First-principles data

With r2SCAN meta-GGA, we obtain for actinium copper fluoride (AcCuF6) (space group C2/m, #12) (under 10 GPa) a maximum zone-centre vibrational frequency of the computational cell of 634.8 1/cm and a maximum atom-resolved spin moment of 1.236 Bohr magnetons.